| Compound | Symmetry | Case | Method | Remark | Result |
|---|---|---|---|---|---|
| BaHf(BO3)2 | R-3c | Hf on Ba's site | DD-RSH-CAM | - | transition level above valence band (-1/-2) 7.34 eV; transition level below conduction band (-1/-2) 1.34 eV; transition level above valence band (-2/-3) 7.41 eV; transition level below conduction band (-2/-3) 1.27 eV; transition level above valence band (-3/-4) 7.82 eV; transition level below conduction band (-3/-4) 0.86 eV |
| (101)-oriented orthorhombic BaRbS<sub>4</sub>Ta surface | No. 62 | top layer 2 S, then Rb, from the bulk band edges | HSE06 | - | electron affinity 2.3 eV |
| (103)-oriented tetragonal Cu<sub>2</sub>S<sub>2</sub>Tl surface | No. 139 | top layer Cu, then S | r2SCAN | - | surface energy 0.3 J/m2 |
| NiO2 | P63/mmc | - | r2SCAN+U+rVV10 | - | exfoliation energy 14.4 meV/Å²; exfoliation energy 32 meV/atom; exfoliation energy from a better stacking 22.6 meV/Å²; layer ionisation energy 9.15 eV |
| (0001)-oriented trigonal F<sub>6</sub>GaInMg surface | No. 149 | top layer a half layer of In, then 3 F, from the bulk band edges | HSE06 | - | ionization potential 6.5 eV |
| tetragonal AgCdCuSiTe<sub>4</sub> | No. 82 | vacant Te site (Va<sub>Te</sub>) | DD-RSH-CAM | further charges may be stable | transition level above valence band (+2/0) 0.07 eV; transition level below conduction band (+2/0) 1.31 eV; transition level above valence band (0/-2) 1.31 eV; transition level below conduction band (0/-2) 0.08 eV |
| c-In<sub>2</sub>O<sub>3</sub> | - | Si-Ti pair (Si<sub>In</sub>–Ti<sub>In</sub>) | HSE06 | - | net spin moment (charge +3) 1 μB; net spin moment (charge +2) 0 μB |
| (110)-oriented orthorhombic Ba<sub>2</sub>GaInO<sub>5</sub> surface | No. 74 | top layer a half layer of InO, then Ba | r2SCAN | - | outer atoms move out from slab middle (O) -0.56 Å; outer atoms move out from slab middle (In) -0.52 Å |
| monoclinic La<sub>2</sub>O<sub>9</sub>SiTi<sub>2</sub> | No. 12 | N at the O position (N<sub>O</sub>), Wyckoff 4i, at 0.47 0 0.81 in direct coordinates | r2SCAN with HSE06 band edges | - | transition level above valence band (+3/+2) 1.43 eV; transition level below conduction band (+3/+2) 2.82 eV |
| (001)-oriented monoclinic Ir<sub>2</sub>O<sub>12</sub>Y<sub>5</sub> surface | No. 12 | top layer Y, then 2 O, from the bulk band edges | r2SCAN | - | ionization potential 1.9 eV |
| (201)-oriented tetragonal Ba<sub>2</sub>CuO<sub>7</sub>Si<sub>2</sub> surface | No. 113 | top layer O (out of SiO), then a half layer of O, a half layer of O, SiO, Si (out of SiO) and 2 Ba | r2SCAN | - | filled surface states above valence top 0.65 eV; empty surface states below conduction bottom 0.41 eV; tensile surface stress averaged over directions 0.9 N/m |
| (110)-oriented tetragonal GaO<sub>6</sub>RuSb surface | No. 102 | top layer 3 O, then Ga<sub>2</sub>Ru<sub>2</sub>Sb<sub>2</sub>O<sub>6</sub>, from the bulk band edges | r2SCAN | - | electron affinity 5.7 eV |
| rhombohedral Ba<sub>2</sub>SSe | No. 166 | F at the S position (F<sub>S</sub>) | HSE06 | further charges may be stable | transition level above valence band (+1/0) 2.87 eV; transition level below conduction band (+1/0) 0.04 eV |
| CoPd2Pt2 | I4/mmm | (103) surface, ending in Pd over Pt | r2SCAN | - | tensile surface stress averaged over directions 1.9 N/m |
| (101)-oriented tetragonal CuMg<sub>7</sub>O<sub>8</sub> surface | No. 123 | top layer Mg<sub>2</sub>O<sub>2</sub>, then Mg<sub>2</sub>O<sub>2</sub> and Mg<sub>2</sub>O<sub>2</sub> | r2SCAN | - | work function 3.7 eV |
| Cd0.75Cr0.25Se | P63mc | random alloy | r2SCAN+rVV10 | - | volume 27 Å³/atom |